First-principles data

alpha-WC, shear strain of +6.75% between the [0001] and [11-20] directions by TM -> near-Fermi-level density of states (DOS, window half-width ≈ 0.2 eV) 0.150 states/eV per atom, mean Fermi velocity ⟨v_F⟩ 5.115 10⁵ m/s, strain energy per atom 47.13 meV/atom, shear stress component 21.26 GPa
BiLi2Rb (R3m, #160), at the lattice parameters of RbLi2Sb by DFT-PBEsol -> near-Fermi-level density of states (DOS, window half-width ≈ 0.2 eV) 0.054 states/eV per atom
Pd2MgCa2 (Immm, #71), +1.6% biaxial strain parallel to (001) by r²SCAN+D3(BJ)-ATM -> near-Fermi-level density of states (DOS, window half-width ≈ 0.2 eV) 0.402 states/eV per atom, strain energy per atom 4.153 meV/atom, mean biaxial stress (tension positive) 1.846 GPa
AlCo2Ge2 (P-3m1, #164), -1% biaxial strain parallel to (0001) by HSEsol+SOC -> near-Fermi-level density of states (DOS, window half-width ≈ 0.2 eV) 0.237 states/eV per atom, strain energy per atom 2.315 meV/atom, mean biaxial stress (tension positive) -3.022 GPa
Ga4NP2Sb (P3m1, #156), uniaxially strained by +2% along [1-100] by vdW-DF2 -> near-Fermi-level density of states (DOS, window half-width ≈ 0.2 eV) 0.109 states/eV per atom
TaNbC2 (Pmmn) by DFT-PBEsol -> near-Fermi-level density of states (DOS, window half-width ≈ 0.2 eV) 0.322 states/eV per atom
AgZnCaBa (Amm2, #38) by hybrid DFT (HSE06) -> near-Fermi-level density of states (DOS, window half-width ≈ 0.2 eV) 0.602 states/eV per atom, mean Fermi velocity ⟨v_F⟩ 4.494 10⁵ m/s
TiMoSi2 (C2/m), on the lattice of TiNbSi2 by hybrid DFT (HSE06) -> near-Fermi-level density of states (DOS, window half-width ≈ 0.2 eV) 0.510 states/eV per atom, mean Fermi velocity ⟨v_F⟩ 5.656 10⁵ m/s
IrBaF6 (R-3m, #166) by SCAN -> near-Fermi-level density of states (DOS, window half-width ≈ 0.2 eV) 0.651 states/eV per atom, spin polarization ratio near the Fermi energy -100 %, largest single-site spin moment (m_max) 0.717 Bohr magnetons
Zr6PtSb2 (P-62m), +1.2% biaxial strain in the (11-20) plane by DFT-PBEsol -> near-Fermi-level density of states (DOS, window half-width ≈ 0.2 eV) 0.721 states/eV per atom, strain energy per atom 3.944 meV/atom, mean biaxial stress (tension positive) 2.396 GPa
Pb2Y (Cmcm, #63), -0.75% biaxial strain parallel to (100) by hybrid DFT (HSE06) -> near-Fermi-level density of states (DOS, window half-width ≈ 0.2 eV) 0.455 states/eV per atom
Mn5SbTe2 (I4/mmm, #139) by hybrid DFT (HSE06) -> near-Fermi-level density of states (DOS, window half-width ≈ 0.2 eV) 0.452 states/eV per atom, spin polarization ratio near the Fermi energy -27.57 %, largest single-site spin moment (m_max) 3.955 Bohr magnetons